Calculated properties

Sc4RuCu (P4/mmm) was studied in r2SCAN, where its interband ε_2 at 0.5 eV equals 65, its interband ε_2 at 0.75 eV equals 54, its interband ε_2 at 1 eV equals 30, its interband ε_2 at 1.25 eV equals 27, its interband ε_2 at 1.5 eV equals 21 and its interband ε_2 at 2 eV equals 13.
Within r2SCAN, Cu2BeGeSe4 (No. 121) is found to have an interband ε_2 at 3 eV of 3.0 and an interband ε_2 at 5 eV of 8.9.
La3Ir2 (No. 167) was studied in r2SCAN, where its interband ε_2 at 3 eV equals 17 and its interband ε_2 at 5 eV equals 8.3.
Within r2SCAN, Ba5LaPt4 (No. 12) is found to have an interband ε_2 at 0.5 eV of 39, an interband ε_2 at 0.75 eV of 31, an interband ε_2 at 1 eV of 19, an interband ε_2 at 1.25 eV of 14, an interband ε_2 at 1.5 eV of 11 and an interband ε_2 at 2 eV of 7.6.